Calculated properties

At the r2SCAN molecular dynamics level, the recoil ejection of SiI from the surface of H-terminated Si(100)-(2×1) (initially one H per dimer atom) with 0.8 H atoms per nm² replaced by I (T = 0 K, supercell area 1.18 nm², one trajectory following a 33.0 eV outward normal recoil of the whole SiI species, with its Si atom 2.29 Å deeper than the topmost atom and 3 Si–Si bonds to the surface) shows a normal component of the SiI kinetic energy after 8.33 fs of 32.02 eV, a normal component of the SiI kinetic energy after 16.8 fs of 29.87 eV, a normal component of the SiI kinetic energy after 25.36 fs of 27.76 eV, a normal component of the SiI kinetic energy after 34.02 fs of 26.39 eV, a normal component of the SiI kinetic energy after 42.8 fs of 25.40 eV and a normal component of the SiI kinetic energy after 51.72 fs of 24.54 eV.